a free-standing (011) slab of monoclinic (P21/c) Hf0.5Zr0.5O2 with 8 cation layers (alternating Hf/Zr layers, 1 substitution(s) of 2 Cl for one O per 38 Å² cell on each side) was studied in r2SCAN+rVV10 (remark: not checked against measurements), where its vertical distance from cation layer 1 to cation layer 2, counted from the face where the vacuum level is higher equals 1.475 Å, its vertical distance from cation layer 2 to cation layer 3, counted from the face where the vacuum level is higher equals 2.162 Å, its vertical distance from cation layer 3 to cation layer 4, counted from the face where the vacuum level is higher equals 1.530 Å, its vertical distance from cation layer 4 to cation layer 5, counted from the face where the vacuum level is higher equals 2.160 Å, its vertical distance from cation layer 5 to cation layer 6, counted from the face where the vacuum level is higher equals 1.533 Å and its vertical distance from cation layer 6 to cation layer 7, counted from the face where the vacuum level is higher equals 2.157 Å.